| Compound | Symmetry | System | Theory | Remark | Result |
|---|---|---|---|---|---|
| cubic antiperovskite Ca3SiO | - | Ge atom occupying a Si lattice site, site fraction 1/7 | r2SCAN | - | lattice parameter a 4.697 Å; average nearest-neighbor distance at the 12-coordinate dopant site 3.324 Å; relative variation of the volume per atom 0.092 % |
| AuAlS2 | P2/c, monoclinic | - | PBEsol | - | cell volume per atom 18.4 Å³ per atom |
| Au5GaSn4 | P1 | neutral Au vacancy (site 4 of 5), 30-atom cell, from the pure elements | PBEsol | - | formation energy 0.64 eV |
| HfNi3Ge2 | P63/mmc, hexagonal | neutral Hf-on-Ni antisite (14-fold site), supercell of 36 atoms | r2SCAN | - | mean outward relaxation of the nearest neighbours around the defect 0.069 Å; maximum host-atom displacement 0.159 Å |
| Ca2RuAgO6 | R3, rhombohedral | K atom occupying a Ca lattice site (site 1 of 2), site fraction 1/14 | r2SCAN | - | lattice parameter a 5.634 Å; unit cell dimension c 13.77 Å; average nearest-neighbor distance at the 6-coordinate dopant site 2.682 Å; relative variation of the volume per atom 0.576 % |
| blue gold (AuIn2) | - | (311) slab, 9.9 Å thick layer | r2SCAN | - | average nearest-neighbor distance ⟨dNN⟩ 2.794 Å; extent of the slab's atomic coordinates along the surface normal 9.006 Å; shortest nearest-neighbor distance 2.728 Å |
| Sc2BiO2 | I4/mmm | - | PBEsol | - | near-Fermi-level density of states (DOS, window half-width ≈ 0.4 eV) 0.132 states/eV per atom; G_VRH 38.92 GPa; E_Hill 101.2 GPa; elastic modulus C11 170.1 GPa; elastic modulus C12 87.15 GPa; elastic modulus C13 34.63 GPa |
| MnAuO3 | P21/m | (100) surface, 13.3 Å film | HISS | not the ground state; doubtful: it includes the strain energy of another functional's geometry | surface energy γ 2.20 J/m^2 |
| Mg2Cd2Te3S | Cm, monoclinic | - | HSE06 | doubtful: it includes the strain energy of another functional's geometry | ΔE_mix vs. Cm MgCdTe2 and Cm MgCdS2 24.54 meV per atom |
| VCr8 | I4/mmm | (100) surface, 12.7 Å film | HSE06 | doubtful: it includes the strain energy of another functional's geometry | surface energy γ 4.19 J/m^2 |
| Ta5RhPt4 | P4/mmm | (110) surface, 7.9 Å film | PET-MAD-S 1.6 (machine-learned potential) | - | surface energy γ 2.81 J/m^2 |
| AcOH | F-43m, cubic | S atom occupying an O lattice site, site fraction 1/8 | r2SCAN | - | theoretical widest gap in the density of states around EF 3.736 eV; theoretical HOMO-LUMO gap 3.736 eV |